PBEsol ΔSCF on r²SCAN+rVV10 geometries gives a surface Ga atom (bonded to 3 As, and to I of the adsorbate; 0.2 Å below the adsorbate-free surface's top heavy atom) beside reacted SiH2I2 (split into H2ISi (on As) and I (on Ga)) on pristine GaAs (110) facet (at a coverage of 0.74/nm²) (remark: its lab check passed, but had no case like this; other products may be lower) a core-level Ga 2p3/2 binding-energy shift (relative to the substrate's own line) of 0.19 eV.
HSE06 ΔSCF on r²SCAN+rVV10 geometries predicts that a surface Ga atom (bonded to 3 N, and to Cl of the adsorbate; level with the adsorbate-free surface's top heavy atom; one of 2 alike) beside intact adsorbed HfCl4 on pristine GaN (10-10) facet (at a coverage of 1.01/nm²) (remark: its lab check passed, but had no case like this) has a core-level Ga 2p3/2 binding-energy shift (relative to the substrate's own line) of 0.46 eV.
PBEsol ΔSCF on r²SCAN+rVV10 geometries gives a Ga atom (in C2H6GaO; bonded to O and C, and to 2 O of the surface) of the adsorbed product of the step O-GaMe2* + N2O → O-GaMe(OMe)* + N2 (earlier: GaMe3 binds at O-H and loses Me as CH4) on hydroxylated (010) face of beta-Ga₂O₃ bearing 5.8 terminal and 5.8 bridging OH groups per square nanometer (at a coverage of 0.73/nm²) (remark: its lab check passed, but had no case like this; the product may have lower forms) a core-level Ga 2p3/2 binding-energy shift (relative to the substrate's own line) of 0.60 eV.
HSE06 ΔSCF on r²SCAN+rVV10 geometries predicts that a Ga atom (in C4H10GaO3; bonded to 2 C, and to O of the surface) of the adsorbed product of the step O-GaEt2* + O3 → O-GaEt(CH2CH2-OOOH)* (earlier: GaEt3 binds at O-H and loses Et as C2H6) on silanol-terminated SiO₂ (α-cristobalite, (101) face) with 4.9 single ≡Si–OH sites per nm² (at a coverage of 0.61/nm²) (remark: not checked against measurements; the product may have lower forms) has a core-level Ga 2p3/2 binding-energy shift (relative to Ga bonded to 3 C in gaseous GaEt3) of 0.19 eV.